Calculated properties

We ran r2SCAN molecular dynamics on the W primary knock-on atom (PKA) in WS2 (2H polytype, 6-fold S-coordinated, 150-atom supercell at 0 K, r2SCAN+rVV10 lattice constants, recoil along [1 -0.71 -0.29 -0.73], 24° from the nearest bond direction, impact parameter 1.0 Å to the S atom 2.2 Å ahead, single trajectory at a 18.8 eV recoil) and found that its ΔE_pot at 93.7 fs (relative to the pristine crystal) is 12.40 eV, its ΔE_pot at 143.96 fs (relative to the pristine crystal) is 15.11 eV, its ΔE_pot at 209.13 fs (relative to the pristine crystal) is 14.94 eV, its ΔE_pot at 313.54 fs (relative to the pristine crystal) is 13.80 eV, its ΔE_pot at 471.11 fs (relative to the pristine crystal) is 12.46 eV and its ΔE_pot at 704.22 fs (relative to the pristine crystal) is 12.42 eV.
We ran HSE06 on r2SCAN geometries on a recoiling Si atom in Si2N2O (sinoite structure, axes c < b < a, bonded to 3 N and 1 O, 200-atom cell at 0 K, kicked about 3° off the line of one of its bonds, away from that neighbour, 68° from pointing at a bonded neighbour, 81° from the c axis, on a line that passes 1.6 Å from the N atom 0.7 Å ahead, one trajectory after a recoil of 42.8 eV) (remark: not checked against measurements) and found that its trajectory's peak potential energy above that of the defect-free crystal is 35.41 eV.
When the As primary knock-on atom (PKA) in ordered In0.5Ga0.5As (CuAu-ordered zinc blende lattice, site with 2 Ga and 2 In neighbours, 144-atom simulation cell at 0 K, 11.9 eV recoil launched along [1 -0.03 0.14], 47° from the nearest bond direction, its line passing 1.8 Å from the Ga atom 4.5 Å in front, single trajectory) is calculated with RPBE on r2SCAN geometries (remark: not checked against measurements), the trajectory's peak potential energy above that of the defect-free crystal is 8.60 eV.
We ran HSE06 on r2SCAN geometries on the O primary knock-on atom (PKA) in ZnGaInO4 (Ga/Zn-ordered layered cell with b shortest and c longest, coordinated by 2 Ga and 2 Zn, 182-atom cell, 0 K, kick direction [0.08 1 0.03], 40° off the closest bond direction, missing the O atom 3.2 Å downrange by 0.6 Å, one MD trajectory at 17.2 eV recoil energy) (remark: not checked against measurements; may be off, as a trajectory didn't conserve energy well; may depend on the k-points and the cell's size) and found that its trajectory's peak potential energy above that of the defect-free crystal is 13.60 eV.
When the N primary knock-on atom (PKA) in BN in F-43m, no. 216 (E_recoil = 29.7 eV, single run, T = 0 K, N = 184 atoms, CN = 4 (B), PKA direction [0.17 -1 0.01], 48° off the PKA→B bond vector, impact parameter b = 0.6 Å to N 3.6 Å ahead) is calculated with PBEsol on r2SCAN geometries (remark: not checked against measurements), the trajectory's peak potential energy above that of the defect-free crystal is 24.66 eV.
We ran r2SCAN molecular dynamics on the Al primary knock-on atom (PKA) in AlSb in F-43m, no. 216 (PKA bonded to 4 Sb, 144-atom supercell, T = 0 K, recoil about 3° off [-1-1-1] and 68° from the direction to a bonded neighbor, impact parameter 2.3 Å with the Sb atom 4.6 Å ahead, single trajectory at a PKA energy of 24.8 eV) and found that its ΔE_pot at 406.33 fs (relative to the pristine crystal) is 14.11 eV, its ΔE_pot at 606.57 fs (relative to the pristine crystal) is 11.89 eV, its ΔE_pot at 912.96 fs (relative to the pristine crystal) is 9.85 eV and its ΔE_pot at 1365.85 fs (relative to the pristine crystal) is 7.92 eV.
We ran HSE06 on r2SCAN geometries on the F primary knock-on atom (PKA) in AlF3 (176-atom α-AlF3 supercell at 0 K, 2-fold Al-coordinated recoil atom, direction ≈ [10-10] + 3°, 49° to the nearest bond, b = 0.3 Å for the F atom 5.0 Å ahead, one trajectory, T_recoil = 29.7 eV) (remark: not checked against measurements) and found that its trajectory's peak potential energy above that of the defect-free crystal is 22.51 eV.
When a recoiling Se atom in WSe2 (2H polytype, bonded to 3 W, 150-atom cell at 0 K, at r2SCAN+rVV10's lattice, kicked along [-1 0.04 0.96 0.42], 4° from pointing at a bonded neighbour, on a line that passes 0.2 Å from the W atom 2.5 Å ahead, one trajectory after a recoil of 35.7 eV) is calculated with RPBE on r2SCAN geometries (remark: not checked against measurements), the trajectory's peak potential energy above that of the defect-free crystal is 25.66 eV.